Simulation summary

formula  space group  case  functional  remark  result
Al7Ni5  Pmm2, orthorhombic  -  PBEsol  -  density of electronic states g(E) within roughly 0.4 eV on either side of the Fermi level 0.476 states/eV per atom
TiPt3S3Te4Se  Cm, monoclinic  -  r2SCAN+D3(BJ)  -  density of electronic states g(E) within roughly 0.4 eV on either side of the Fermi level 0.234 states/eV per atom
Nb2Sn3Ge  Fdd2, orthorhombic  under uniaxial strain of +2.4% in the [001] direction, other dimensions fixed  r2SCAN+D3(BJ)  -  density of electronic states g(E) within roughly 0.4 eV on either side of the Fermi level 0.501 states/eV per atom
Ni2InSn3  Pn-3m, cubic  -  BEEF-vdW  -  density of electronic states g(E) within roughly 0.4 eV on either side of the Fermi level 0.351 states/eV per atom
Ba2Mg6Si2Ge  Cm, monoclinic  -  v2-sregTM  -  density of electronic states g(E) within roughly 0.4 eV on either side of the Fermi level 0.386 states/eV per atom
GaBNSb  P3m1, trigonal  -  r2SCAN  -  density of electronic states g(E) within roughly 0.4 eV on either side of the Fermi level 0.137 states/eV per atom
WNb3Se8  P-6m2, hexagonal  -  LAK  -  density of electronic states g(E) within roughly 0.4 eV on either side of the Fermi level 0.553 states/eV per atom
W7Co6  R-3m, rhombohedral  -  HSE06  -  density of electronic states g(E) within roughly 0.4 eV on either side of the Fermi level 0.514 states/eV per atom
Pt3ZrTeSe7  P3m1, trigonal  external pressure of 1.5 GPa  rev-vdW-DF2  -  density of electronic states g(E) within roughly 0.4 eV on either side of the Fermi level 0.317 states/eV per atom
Sr4In2Ag6Sn3Ge5  Fmm2, orthorhombic  -  r2SCAN+SOC  -  density of electronic states g(E) within roughly 0.4 eV on either side of the Fermi level 0.258 states/eV per atom
Ta8Ni3Pt  I4/m  -  r2SCAN  -  density of electronic states g(E) within roughly 0.4 eV on either side of the Fermi level 0.804 states/eV per atom; energy relative to the P422 ordering 6.821 meV per atom
NbSi  P63/mmc  -  rSCAN  -  density of electronic states g(E) within roughly 0.4 eV on either side of the Fermi level 0.567 states/eV per atom
VPdPt  Pmmm  -  r2SCAN  -  density of electronic states g(E) within roughly 0.4 eV on either side of the Fermi level 0.735 states/eV per atom
MoCoSi  Pnma, orthorhombic  -  HSE06  -  density of electronic states g(E) within roughly 0.4 eV on either side of the Fermi level 0.506 states/eV per atom
Hg2SnSiAs4  Fmm2, orthorhombic  -  EV93  -  density of electronic states g(E) within roughly 0.4 eV on either side of the Fermi level 0.132 states/eV per atom
La3Co2N6  I4/mmm, tetragonal  -  PBEsol+SOC  -  density of electronic states g(E) within roughly 0.4 eV on either side of the Fermi level 0.759 states/eV per atom; highest spin magnetic moment among all atomic sites 0.586 Bohr magnetons; magnitude of the largest atomic orbital magnetic moment 0.028 Bohr magnetons
Al9Tl3N2  P-3m1  -  HSE06  -  density of electronic states g(E) within roughly 0.4 eV on either side of the Fermi level 0.305 states/eV per atom
VBr3  C2/m, monoclinic  ferromagnetic (100) planes stacked antiferromagnetically  LDA  -  density of electronic states g(E) within roughly 0.4 eV on either side of the Fermi level 0.960 states/eV per atom; highest spin magnetic moment among all atomic sites 1.786 Bohr magnetons
WVO4  I41md, tetragonal  +1.5% axial strain in the [100] direction  WC  -  density of electronic states g(E) within roughly 0.4 eV on either side of the Fermi level 0.411 states/eV per atom
RuCo2PtRh2Al6  Pmm2  -  HSE06  -  density of electronic states g(E) within roughly 0.4 eV on either side of the Fermi level 0.233 states/eV per atom
Mo4Rh8Co3Ni  Cm, monoclinic  (010)-plane biaxial strain: -1%  HSE06  -  density of electronic states g(E) within roughly 0.4 eV on either side of the Fermi level 0.419 states/eV per atom; spin polarisation near the Fermi level 18.77 %; highest spin magnetic moment among all atomic sites 2.223 Bohr magnetons
HfRuRhIn  F-43m, cubic  -  PBEsol  doubtful  density of electronic states g(E) within roughly 0.4 eV on either side of the Fermi level 0.198 states/eV per atom
Ti6Mo7  R-3m, rhombohedral  in the unit cell of Ti6Cr7  r2SCAN  -  density of electronic states g(E) within roughly 0.4 eV on either side of the Fermi level 0.734 states/eV per atom
FePb4  P4/mcc, tetragonal  in the unit cell of FeSn4  r2SCAN  -  density of electronic states g(E) within roughly 0.4 eV on either side of the Fermi level 0.444 states/eV per atom; spin polarisation near the Fermi level -18.13 %; highest spin magnetic moment among all atomic sites 2.497 Bohr magnetons